r²SCAN+rVV10 gives Ag(111) [Fm-3m]/YCu<sub>5</sub>(0001) [P6/mmm] a separation work of 2.81 J/m2, a shortest interfacial contact distance of 2.65 Å and a contact potential difference Φ(Ag) − Φ(YCu<sub>5</sub>) of -0.106 eV.
r²SCAN+rVV10 with HSE06 band edges predicts that BaTiF<sub>6</sub>(10-10) [R-3m] deposited on HfO<sub>2</sub>(001) [P4<sub>2</sub>/nmc] has a valence band step from HfO<sub>2</sub> to BaTiF<sub>6</sub> of -2.22 eV and a conduction band step from HfO<sub>2</sub> to BaTiF<sub>6</sub> of -1.89 eV.
r²SCAN with HSE06 band edges gives the NiSi/InP(100) contact (remark: this method failed a lab check: a barrier's change between two contacts on one III–V crystal; this method failed a lab check: a barrier's change between two nitrides or other such compounds on Si or Ge) an n-type SBH of 0.391 eV and a p-type SBH of 0.945 eV.
a dielectric-dependent hybrid + spin-orbit coupling gives the junction between Ba<sub>0.5</sub>Ca<sub>0.5</sub>Hf<sub>0.25</sub>Sn<sub>0.75</sub>O<sub>3</sub> and La<sub>0.5</sub>Y<sub>0.5</sub>ScO<sub>3</sub>, coherently strained to (001)-oriented Ba<sub>0.5</sub>Pb<sub>0.5</sub>TiO<sub>3</sub> a valence band step from La<sub>0.5</sub>Y<sub>0.5</sub>ScO<sub>3</sub> to Ba<sub>0.5</sub>Ca<sub>0.5</sub>Hf<sub>0.25</sub>Sn<sub>0.75</sub>O<sub>3</sub> of -0.852 eV, a calculated band gap E<sub>g</sub> of Ba<sub>0.5</sub>Ca<sub>0.5</sub>Hf<sub>0.25</sub>Sn<sub>0.75</sub>O<sub>3</sub> of 5.34 eV and a calculated band gap E<sub>g</sub> of La<sub>0.5</sub>Y<sub>0.5</sub>ScO<sub>3</sub> of 6.34 eV.
r²SCAN+rVV10 with HSE06 band edges gives RbTbS<sub>2</sub>(10-14) [R-3m] deposited on BaSnO<sub>3</sub>(110) [Pm-3m] (remark: 4f levels left out) a valence band step from BaSnO<sub>3</sub> to RbTbS<sub>2</sub> of 2.30 eV and a conduction band step from BaSnO<sub>3</sub> to RbTbS<sub>2</sub> of 2.84 eV.
r²SCAN predicts that a (20-1)-oriented monoclinic Zn<sub>3</sub>Al<sub>2</sub>S<sub>6</sub> surface [C2] has an ionization energy of 6.0 eV.
r²SCAN+rVV10 with HSE06 band edges gives HfSe<sub>3</sub>(001) [P2<sub>1</sub>/m] deposited on ZnS(100) [F-43m], fit 2 a valence band step from ZnS to HfSe<sub>3</sub> of 0.140 eV and a conduction band step from ZnS to HfSe<sub>3</sub> of -2.44 eV.
r²SCAN+rVV10 with HSE06 band edges gives Pnnm RuP2(010) on Pm-3m LaAlO3(110) a valence band step from LaAlO<sub>3</sub> to RuP<sub>2</sub> of 1.72 eV and a conduction band step from LaAlO<sub>3</sub> to RuP<sub>2</sub> of -2.10 eV.
r²SCAN predicts that NiAs-type titanium monoantimonide (remark: the magnetic order is undecided) has a maximum atomic magnetic moment μ<sub>max</sub> of 0.31 μB, a μ<sub>0M</sub> of 0.00 T, a magnitude of the spin polarization at the Fermi level of 0.00 % and a FM stabilisation energy against the most favourable competing order of -2 meV per magnetic atom.
r²SCAN+rVV10 gives W(111) [Im-3m]/Cu(111) [Fm-3m] a separation work of 3.80 J/m2, a shortest interfacial contact distance of 2.39 Å and a contact potential difference Φ(W) − Φ(Cu) of -0.646 eV.
r²SCAN+rVV10 gives P63/mmc Ho(0001) on I4/mmm Li2CN2(101) a shortest interfacial contact distance of 2.50 Å and a dipole-induced potential shift at the interface of 1.93 eV.
r²SCAN+rVV10 predicts that ZnO(11-20) [P6<sub>3</sub>mc]/MgGeP<sub>2</sub>(100) [I-42d] has a separation work of 1.39 J/m2, a shortest interfacial contact distance of 1.66 Å and a dipole-induced potential shift at the interface of -0.300 eV.
r²SCAN gives rhombohedral Ti<sub>4</sub>ZnN<sub>2</sub> [R-3m] a density ρ of 5.34 g cm⁻³, a formation energy with respect to competing phases of 36 meV atom⁻¹, an E<sub>coh</sub> per atom of 5.52 eV atom⁻¹ and a density of states at the Fermi energy of 0.69 per eV per atom.
r²SCAN+rVV10 gives HoMg(100) [Pm-3m]/CoPt(001) [P4/mmm] a separation work of 4.60 J/m2, a shortest interfacial contact distance of 2.82 Å and a contact potential difference Φ(HoMg) − Φ(CoPt) of -2.21 eV.
r²SCAN+rVV10 gives ScS(100) [Fm-3m]/Ti<sub>2</sub>AlC(0001) [P6<sub>3</sub>/mmc] a separation work of 2.58 J/m2, a shortest interfacial contact distance of 2.54 Å and a contact potential difference Φ(ScS) − Φ(Ti<sub>2</sub>AlC) of -2.03 eV.
r²SCAN+rVV10 predicts that Cu<sub>2</sub>SiS<sub>3</sub>(010) [Cc]/SiO<sub>2</sub>(100) [I-42d] has a shortest interfacial contact distance of 1.62 Å.
r²SCAN+rVV10 with HSE06 band edges predicts that monolayer ZrS<sub>3</sub> stacked on monolayer ZrS<sub>2</sub> (remark: this method failed a lab check: barrier for holes) has a valence band step from ZrS<sub>3</sub> to ZrS<sub>2</sub> of -0.346 eV.
r²SCAN+rVV10 predicts that Pd<sub>4</sub>S(100) [P-42<sub>1</sub>c]/CaO(100) [Fm-3m] has a shortest interfacial contact distance of 2.13 Å and a dipole-induced potential shift at the interface of 2.16 eV.
r²SCAN+rVV10 predicts that P63/mmc PtSn(10-10) on Ibam SiSe2(010) (remark: this method failed a lab check: work of separation) has a separation work of 0.299 J/m2.
Measurements on ZnCr2O4 (Fd-3m) find a bulk modulus of 183.1 GPa (spinel). r²SCAN predicts that ZnCr2O4 [Fd-3m] has a bulk modulus B<sub>0</sub> of 200 GPa.
r²SCAN+rVV10 with HSE06 band edges gives Y<sub>2</sub>MoO<sub>6</sub>(100) [C2/c] deposited on GeS(001) [Pnma] a valence band step from GeS to Y<sub>2</sub>MoO<sub>6</sub> of -2.12 eV and a conduction band step from GeS to Y<sub>2</sub>MoO<sub>6</sub> of -0.473 eV.
In the lab, VB2 (P6/mmm) shows a density of 5.05 g/cm³ and a cohesive energy of 438.2 kcal/mol (derived from the formation enthalpy). r²SCAN predicts that AlB2-type vanadium diboride has a density ρ of 5.18 g cm⁻³, a formation energy with respect to competing phases of -61 meV atom⁻¹, an E<sub>coh</sub> per atom of 6.44 eV atom⁻¹ and a density of states at the Fermi energy of 0.40 per eV per atom.
r²SCAN+rVV10 gives LiC(011) [Immm]/AgAlS<sub>2</sub>(101) [I-42d] a separation work of 0.862 J/m2, a shortest interfacial contact distance of 2.01 Å and a dipole-induced potential shift at the interface of -1.95 eV.
r²SCAN+rVV10 predicts that MoTe<sub>2</sub>(001) [P2<sub>1</sub>/m]/TaN(100) [Fm-3m] has a separation work of 1.24 J/m2, a shortest interfacial contact distance of 2.81 Å and a contact potential difference Φ(MoTe<sub>2</sub>) − Φ(TaN) of 1.58 eV.